Computed values

An O atom (neighbours Ga at 1.81 Å (which has 4 O), In at 2.17 Å (5 O), In at 2.21 Å (6 O); 3.6 Å from the defect) at an O vacancy with one H 4.1 Å away (charge 0; as H on metal; the missing O was bonded to 2 In, 1 Ga and 1 Zn; the metals nearest to the vacant site are In at 1.9 Å, In at 2.1 Å, Zn at 2.2 Å, Ga at 3.3 Å and Ga at 3.4 Å) in amorphous InGaZnO4 was studied in HSE06 on r²SCAN geometries (remark: a learned potential made the glass; it may ionize in a larger cell; this form is never the stable one in HSE06), where its site-projected s spin magnetisation (PAW sphere) equals 0.007 electrons and its p spin population ρp inside the atom's PAW sphere equals 0.056 electrons.

An O atom (neighbours Ga at 1.86 Å (which has 4 O), Ga at 1.88 Å (4 O), Ga at 1.92 Å (2 O); 2.72 Å from the defect) at an O vacancy with one H 2.1 Å away (charge 0; as H on metal; the missing O was bonded to 2 Ga; the metals nearest to the vacant site are Ga at 1.2 Å, Ga at 2.2 Å, Ga at 3.2 Å, Ga at 3.5 Å and Ga at 3.5 Å) in am-Ga₂O₃ was studied in HSE06 on r²SCAN geometries (remark: a learned potential made the glass; this form is never the stable one in HSE06), where its site-projected s spin magnetisation (PAW sphere) equals 0.006 electrons and its p spin population ρp inside the atom's PAW sphere equals 0.021 electrons.